Calculated properties

Q: What does r²SCAN+rVV10 give for rhombohedral Ca8Mn2Se3S7 [R-3m, no. 166]?
A: The magnetic moment per atom is 0.0 μB per atom.

Task: estimate the PBEsol result for cubic AuIn2 [Fm-3m, no. 225].
Answer: magnetic moment per atom 0.0 μB per atom

Q: What does r2SCAN give for SrCaAl2 [Amm2]?
A: The theoretical density is 2.40 g/cm³, the ΔE vs. competing phases is 52 meV per atom, the atomisation energy per atom is 2.99 eV/atom and the total density of states (TDOS) at EF is 0.64 per eV per atom.

Q: What does r2SCAN give for zinc oxide?
A: The clamped-ion permittivity ε∞ computed with the r2SCAN functional is 4.39.
As measured, it has an electronic permittivity of 3.7.

Task: estimate the r2SCAN result for CsLi3Cd2Se4 [P-3m1].
Answer: E_form -1.2 eV/atom

Task: estimate the r2SCAN result for U2TiTaN6 [C2/m].
Answer: volume per atom 12 A^3/atom

Q: What does r2SCAN give for tetragonal Ti2SiO5 [I4_1/amd, no. 141]?
A: The theoretical density is 3.64 g/cm³, the ΔE vs. competing phases is 18 meV per atom and the atomisation energy per atom is 6.62 eV/atom.

Task: estimate the r²SCAN+rVV10 result for orthorhombic Ba3GaS4Cl [Pnma, no. 62].
Answer: E_form -2.2 eV/atom